Calculated properties

DFT-PBEsol predicts that N substituting for O (site 2 of 4) in Ca2GeO4 in P21/c (1 in 16) has a net spin moment of the cell of 1 μB and a largest spin moment on one atom of 0.541 μB.
DFT-r2SCAN predicts that neutral Brᵢ in wurtzite LiBr in P6₃mc (calculated in a cell of 36 atoms) has a largest shift of a host atom of 1.365 Å.
DFT-PBE predicts that the (101̄0) trigonal Pd₅Ni surface in P3̄m1 (film 7.2 angstroms in thickness) has a mean distance to the nearest neighbour of 2.628 Å, a distance between the film's outermost nuclei of 6.306 Å and a shortest distance between two atoms of 2.479 Å.
DFT-PBE predicts that Fe_Ni in Ni (1 of 27 replaced) has a lattice constant a of 3.522 Å, a mean distance from the doped site to its 12 nearest neighbours of 2.484 Å and a change in volume per atom of 0.254 %.
revTPSS predicts that the (112̄0) rhombohedral PbSnSSe surface in R3m (film 6.3 angstroms in thickness) has an electron affinity of 3.9 eV.
DFT (LDA) gives the (010) orthorhombic In₂GaP₂As surface in Imm2 (film 6.1 angstroms in thickness) an ionization potential of 5.1 eV.
HSEsol gives a two-dimensional crystal of BiSb₃Se₂Te₄ a calculated widest gap near the Fermi level of 0.987 eV and a calculated gap between filled and empty levels of 0.987 eV.
DFT-PBEsol gives Sn_Sb in cubic Nb₆BiSb in Pm3̄ (1 of 4 replaced) a substitution energy of 0.4 eV.
DFT-PBE gives the (112̄0) rhombohedral HfZrCN surface in R3m (film 8.2 angstroms in thickness) a density of states within about 0.2 eV of the Fermi level of 0.275 states/eV per atom.
PBE+D3(BJ) gives Bi_W (site 1 of 2) in orthorhombic TaW₂MoS₈ in Pmm2 (1 of 4 replaced) a density of states within about 0.4 eV of the Fermi level of 0.191 states/eV per atom.
PET-OMAD-S+D3(BJ) (machine-learned potential) gives orthorhombic Pb₂HfZrS₆ in Pmc2₁ a volume of 21 Å³/atom.
DFT (LDA) predicts that matlockite-type BaFCl has a calculated widest gap near the Fermi level of 5.146 eV and a calculated gap between filled and empty levels of 5.146 eV.
PET-OMat-S+D3(BJ) (machine-learned potential) predicts that neutral Va_N (next to 1 Sc and 5 Y) in tetragonal Sc₃Y₂N₅ in I4/mmm (50-atom supercell, referenced to the pure elements) has a formation energy of 3.5 eV.
DFT-r2SCAN predicts that the (010) orthorhombic AuCuSn₈ surface in C222 (film 6.1 angstroms in thickness) (remark: doubtful: it includes the strain energy of another functional's geometry) has a surface energy of 0.3 J/m2.
DFT-PBE predicts that neutral Va_Zr in orthorhombic Hf₃ZrN₄ in Cmmm (32-atom supercell, referenced to the pure elements) has a formation energy of 2.0 eV.
DFT (LDA) predicts that zinc-blende GaN in F4̄3m has a calculated smallest direct gap of 1.723 eV. In the lab, it shows a band gap of 3.27 eV (zinc-blende, approximate value).
DFT (LDA) predicts that monoclinic Mn₃VAl₂B₄ in Cm (remark: doubtful: it includes the strain energy of another functional's geometry) has an energy of mixing from Mn2AlB2 and V2AlB2 in the Cmmm structure of -12.68 meV/atom.
HSE06+D3(BJ) gives Sb substituting for Sn in 2H-SnS2 in P-3m1 (1 in 9) (remark: doubtful) a calculated widest gap near the Fermi level of 0.367 eV and a net spin moment of the cell of 1 μB. Measurements on undoped SnS2 (CdI2 type, P-3m1) find a band gap of 2.21 eV (indirect, optical absorption).
DFT-r2SCAN gives TiNi2In in Fm-3m a density of states within about 0.4 eV of the Fermi level of 0.756 states/eV per atom.
revPBE+D3(BJ) gives Hg_Ga (site 3 of 3) in monoclinic AlGaAs₂ in Cm (1 of 9 replaced) (remark: doubtful: it includes the strain energy of another functional's geometry) a substitution energy of 1.7 eV.
revTPSS gives neutral Va_Te (3-fold site) in a sheet of GeSb₂Se₂Te₂ (28-atom supercell, referenced to the pure elements) (remark: doubtful: it includes the strain energy of another functional's geometry) a formation energy of 1.3 eV.
HSEsol predicts that a (100)-oriented film of TiO₂ (~12 Å thick) has an electron affinity of 3.9 eV.
DFT (LDA) predicts that the (110) cubic LaH₂ surface (film 9.9 angstroms in thickness) has a work function of 2.1 eV.
DFT-PBE gives trigonal HfZrN₂ in P3̄m1 a density of states within about 0.4 eV of the Fermi level of 0.305 states/eV per atom.